Calculated properties

Formula	Symmetry	Case	Functional	Remark	Result
N at the hcp Ru Σ7 (21-30)[0001] symmetric tilt GB	-	one solute per 0.61 nm² of boundary area	DFT-r2SCAN	not checked against measurements; a lower, rearranged form isn't counted; the host has moments that may be an artifact	interstitial-solute surface segregation energy, bulk Ru reference, as-cleaved solute position (negative for favorable segregation) -2.29 eV
reaction Zn(C2H5)(hfac)* → Zn(hfac)* + C2H5* on Cu(111)	-	hfac: hexafluoroacetylacetonate	harmonic transition-state theory on RPBE//rev-vdW-DF2	-	log10 of the reverse rate coefficient in s⁻¹ per surface site at 300 °C, for unit coverages of the reacting species 9.0; log₁₀ of the surface reaction probability per collision from the gas phase at 300 °C -9.9
aqueous CH4N5⁺	-	singlet, protonated at ring N ×2; ligand, in any protonation state: 5-aminotetrazolate	B3LYP-D4/C-PCM with no outer waters	-	highest ν_harm 3659 cm⁻¹
the gas-phase ligand exchange ScCl3 + Al(N(CH3)2)3 → Sc(N(CH3)2)Cl2 + Al(N(CH3)2)2Cl	-	-	PW6B95-D3(BJ)//ωB97X-D3(BJ)	not checked against measurements	H(products) − H(reactants) at 298 K -2.6 kJ/mol
amorphous indium gallium zinc oxide with an atomic ratio of In:Ga:Zn = 1:1:2	-	Zn atom (bonded to 3 O; to 4 O without the defect; 3.23 Å from the defect) at an O vacancy (charge 0; the missing O was bonded to 1 In, 1 Ga and 2 Zn; nearest metals Zn at 1.6 Å, In at 1.9 Å, Zn at 2.3 Å, Ga at 2.5 Å and Zn at 3.2 Å)	HSE06 on r2SCAN geometries	such values missed their lab check; a learned potential made the glass; it may ionize in a larger cell; includes a lasting rearrangement of the glass	⁶⁷Zn C_Q 52.1 MHz
bare tungsten(110)	-	reaction SiMe3(NHSiMe3) → C6H18NSi2* + H* (by C-H scission; SiMe3(NHSiMe3) = hexamethyldisilazane), 1.13 nm² supercell, gas pressure 10 Pa	transition-state theory on optB88-vdW//r2SCAN+rVV10	r2SCAN+rVV10 missed its lab check on sticking probabilities	Arrhenius E_a of the reaction from the adsorbed state at 250 °C 0.27 eV; base-10 logarithm of the unimolecular rate constant from the adsorbed state in s⁻¹ at 250 °C 9.9; log10(k_−1/s⁻¹) for the reverse step at 250 °C -2.1; log10 of the reactive sticking coefficient at 250 °C -2.5
amorphous indium gallium zinc oxide with an atomic ratio of In:Ga:Zn = 2:2:1	-	Ga atom (bonded to 4 O; 2.49 Å from the defect) at interstitial H (charge -1; as a hydroxyl; nearest metals Zn at 2.5 Å, Ga at 2.5 Å, In at 2.7 Å, Ga at 2.8 Å and Ga at 2.8 Å)	DFT-r2SCAN	such values missed their lab check; a learned potential made the glass; metals trap two of the electrons, and in HSE06 such forms are almost never as stable as charge +1	⁷¹Ga quadrupole coupling C_Q (eQV_zz/h) -12.5 MHz; electric field gradient asymmetry parameter 0.42
the gas-phase dissociation ZnEtPh → ZnEt + Ph	-	-	PBE0-D3(BJ)//ωB97X-D3(BJ)	not checked against measurements	bond dissociation energy D_0 3.33 eV
a-TiO2 (4.1 OH/nm²)	-	reaction O-H* + Ru(C6H6)(chd) → O-Ru(C6H6)(chd·H)* (Ru(C6H6)(chd) = (benzene)(1,3-cyclohexadiene)ruthenium), surface cell area 1.46 nm²	rev-vdW-DF2//r2SCAN+rVV10	r2SCAN+rVV10 missed its lab check on barriers; a lower path may exist; one patch of a glass that a learned potential made	activation barrier from the adsorbed state 0.48 eV; ΔE‡ relative to the separated reactants -0.49 eV
wurtzite AlN	-	N on the Al site (N_Al), charge -3, spin 1/2, about C1 symmetry, nucleus: N with 4 Al at 1.80 to 2.10 Å, 2.83 Å from the atom with the most spin	DFT-HSE06	-	N_p↑ − N_p↓ in the atom's PAW sphere 0.012 electrons
hydroxylated monoclinic HfO2(-111), with 2.3 terminal OH and 2.3 bridging OH per nm²	-	C atom (in C6H18N3Zr; bonded to 3 H and N; one of 6 alike) of reacted Zr(NMe2)4 (split into C6H18N3Zr (on Hf and O) and C2H7N (with H from the slab, with no bond to the surface)), coverage 0.76 per nm²	PBEsol ΔSCF on r2SCAN+rVV10 geometries	not checked against measurements; other products may be lower	binding-energy shift of the C 1s photoelectron peak relative to the C site bonded to 3 H and N in the gas-phase TDMAZ precursor -0.10 eV
methyl-terminated OSG (SiCOH) with Me/Si ≈ 0.33 (Si30C10O55H30 cell)	-	reaction Si-O + HCl → Si-Cl + H-O of one molecule with one Si-O bond, arithmetic mean across 3 typical bonds	rev-vdW-DF2 on r2SCAN+rVV10 geometries	barely checked against measurements; the glass is a bond-switching model; probably about 0.2 eV too low, to judge by coupled cluster on molecules; at some sites a higher saddle may lie on the way	reaction barrier measured from the free molecule and the empty glass 1.42 eV; activation energy relative to the molecule's lowest-energy state next to the bond 1.46 eV
WF6/α-MoO3(010) (clean surface)	-	0.77 intact molecules per nm²	r2SCAN+rVV10	-	shortest nonbonded F···Mo distance between adsorbate F and surface Mo 3.38 Å; largest Δr(W–F) upon adsorption 0.017 Å
Ti(HCl)(NH)Cl3* → Ti(NH)Cl3* + HCl* on N/Ti-terminated TiN(100)	-	-	r2SCAN+rVV10//rev-vdW-DF2	the same calculation in rev-vdW-DF2 missed its lab check; freeing the products takes more than this barrier; only an estimate, as no saddle converged; a reactant or product has no intact minimum	reaction barrier measured from the adsorbed reactant 0.20 eV
a-Ga-Zn-O (cation ratio Ga:Zn = 2:1)	-	Ga atom (with a share of the trapped electrons; neighbours O at 1.87, 1.87 and 1.98 Å; nearest metal Ga at 2.60 Å; 1.51 Å from the defect) at an O vacancy (charge 0; the missing O was bonded to 2 Ga and 1 Zn; nearest metals Ga at 1.5 Å, Ga at 1.7 Å, Zn at 2.2 Å, Ga at 3.2 Å and Ga at 3.3 Å)	DFT-r2SCAN	a learned potential made the glass	gain ΔN_s in sphere-integrated s-state occupation, referenced to the same atom in the defect-free system 0.08
Pt	Fm-3m	isolated [111] wire in vacuum, 0.93 nm in diameter,, periodic cell of 31 atoms, current parallel to the wire, at 300 K	DFT-PBEsol	not checked against measurements; very sensitive to the Fermi level	ballistic Landauer conductance at μ − E_F = -0.2 eV 1.66 G₀; ballistic Landauer conductance at μ − E_F = -0.1 eV 4.09 G₀; ballistic Landauer conductance at μ − E_F = +0.1 eV 9.39 G₀; ballistic Landauer conductance at μ − E_F = +0.2 eV 6.73 G₀
substitutional Br at the Si site 2.6 Å below the Si-terminated (011) surface of MnP-type RhSi	-	axes chosen so that b < a < c	RPBE on rescaled rev-vdW-DF2 geometries	the same calculation in rev-vdW-DF2 missed its lab check on pure metals; reference state: a whole plane shifted sideways, so it may depend on the slab's size	segregation energy E_seg with respect to the same type of site at a depth of 4.2 Å (negative if this site is favoured) 0.59 eV
gaseous TaF(OH)⁻	-	triplet, anion of: fluoro(hydroxo)tantalum	ωB97X-D3(BJ)	a ground state's spin is unsure	tantalum–fluorine distance 1.931 Å; tantalum–oxygen distance 1.920 Å; fluorine–tantalum–oxygen angle 180 degrees
H_i near the interfaces of the HfO2/SiO2/Si(110) stack	-	2.7 Å into the amorphous SiO2 from interface 3, the second interface of SiO2 with HfO2, bonded to 1 O at charge +1, bonded to 1 Hf at charge -1	HISS	one site in one model; shallow levels aren't counted; its depth differs with its charge	ground-state charge state in the p-type limit (E_F at the Si VBM) 1 e; q(E_F = E_C), Si -1 e
Hacac adsorbed on Al/Rh-terminated RhAl(110)	-	Hacac: acetylacetone (enol)	optB88-vdW//rev-vdW-DF2	the same calculation in rev-vdW-DF2 missed its lab check on binding energies	harmonic Gibbs free energy of adsorption at 10 Pa and 200 °C 0.32 eV; harmonic Gibbs free energy of adsorption at 10 Pa and 300 °C 0.65 eV; harmonic Gibbs free energy of adsorption at 10 Pa and 400 °C 0.96 eV
NiSi2	-	(2 2 3) surface plane, fluorite structure, unreconstructed, terrace ending in a whole Si-Ni-Si layer, vicinal to (111), lowest-energy edge termination in PBEsol at midway chemical potentials, whose least coordinated atom is Si with 5 neighbours, stoichiometric	RPBE on rescaled PBEsol geometries	not checked against measurements	surface energy per unit area 1.02 J/m²
Si(111) capped by a monolayer of H, one on each topmost Si	-	etch step (*Si)SiHF2 + HF(g) → *SiH + SiHF3(g) (HF breaking the last Si-Si back bond), 1.15 nm² supercell	transition-state theory on r2SCAN+rVV10	this method missed its lab check on barriers	base-10 logarithm of the forward rate per unoccupied site in s⁻¹, from the gas at 1 Torr, 25 °C -14.1; base-10 logarithm of the forward rate per unoccupied site in s⁻¹, from the gas at 1 Torr, 250 °C -7.0; base-10 logarithm of the forward rate per unoccupied site in s⁻¹, from the gas at 1 Torr, 600 °C -3.1; log10 k_ads→TS (s⁻¹) at 25 °C, adsorbed state as reactant -9.1; log10 k_ads→TS (s⁻¹) at 250 °C, adsorbed state as reactant -0.3
gaseous IrMeF3	-	name: trifluoro(methyl)iridium	ωB97M-V without VV10//ωB97X-D3(BJ)	a ground state's spin is unsure	dipole moment 3.30 D
gas-phase reaction SnF4(SMe2) → SnF4 + Me2S	-	-	a collision-limit estimate on CCSD(T)//PBE0-D3(BJ)	not checked against measurements	upper-bound log10 k(p→∞) at 200 °C, with k in s⁻¹ 7.8; upper-bound log10 k(p→∞) at 300 °C, with k in s⁻¹ 9.5; upper-bound log10 k(p→∞) at 400 °C, with k in s⁻¹ 10.7
α-Al2O3	R-3c	interstitial O, charge -2, C2 symmetry, atom: the defect's O, with 4 Al and 3 O as neighbours	DFT-r2SCAN	-	on-site IFC along the stiffest principal axis (rest of the lattice fixed) 34.1 eV/Å²; on-site IFC (intermediate axis, other atoms fixed) 20.6 eV/Å²; on-site IFC (softest axis, other atoms fixed) 18.2 eV/Å²
organosilicate glass (SiCOH) with CH3/Si = 1 (Si22C22O33H66 model)	-	reaction Si-CH3 + H2 → Si-H + CH4 of one molecule with one Si-CH3 bond, for one representative 1.84 Å Si–C bond, attacked Si coordinated by 3 O and 1 C, leaving C by 3 H and 1 Si, at 111°, 111° and 111° to the breaking bond	r2SCAN+rVV10	the glass is a bond-switching model; other bonds change too	ZPE of the transition state minus that of the free gas and the empty glass 0.13 eV
gas-phase reaction SiMe(OMe)3 + NH3 → SiMe(NH2)(OMe)2 + MeOH	-	-	transition-state theory on PBE0-D3(BJ)	not checked against measurements; the barrier from the reactants' complex may be much higher	common logarithm of the pseudo-unimolecular rate constant in s⁻¹ at 200 °C with the co-reactant at 100 Pa -11.2; common logarithm of the pseudo-unimolecular rate constant in s⁻¹ at 300 °C with the co-reactant at 100 Pa -8.9; common logarithm of the pseudo-unimolecular rate constant in s⁻¹ at 400 °C with the co-reactant at 100 Pa -7.2
N at the Σ5 (001) twist grain boundary in bcc Mo	-	one solute atom per 0.99 nm²	RPBE	only its sign in r2SCAN was checked against measurements	Rice-Wang ΔW_sep per solute, most favorable free-surface site on either side of the fracture (< 0 embrittling) -0.50 eV
gaseous Mn2(C4H14NSi2)4 (C4H14NSi2 has SMILES C[SiH](C)[N-][SiH](C)C)	-	from the crystal with space group P-1, 1 formula unit per primitive cell	rev-vdW-DF2	the crystal's bond lengths may be wrong, to judge by measurements	dipole moment 0.00 D; Mn-N bond length (avg.) 2.038 Å; mean bridged Mn-Mn distance 2.628 Å
GaInO4Zn	P2/m	F-Mg pair (F_i–Mg_Zn), Ga and Zn ordered in rows, charge 0, spin 1/2, about C1 symmetry, nucleus: Mg with 1 F at 1.88 Å and 5 O at 1.96 to 2.18 Å, part of the defect, 2.18 Å from the atom with the most spin	DD-PBE0 on HSE06 geometries	a lower, rearranged state exists; the isotropic part lacks core polarization	isotropic hyperfine constant a(²⁵Mg) 0.89 MHz; anisotropic ²⁵Mg hyperfine coupling constant b (A∥ = a + 2b) -0.41 MHz
Si2N2O	Cmc21	As migration by the interstitial mechanism, path: the lowest for long-range travel along one line, charge -1	DFT-HSE06	not checked against measurements	activation energy for migration 0.73 eV
gaseous TiCl2Br2	-	name: dibromodichlorotitanium	PBE0-D3(BJ)//ωB97X-D3(BJ)	not checked against measurements	adiabatic IE 10.31 eV; vertical electron affinity 2.40 eV; EA_adiab 2.91 eV; vertical detachment energy (VDE) of the anion 3.29 eV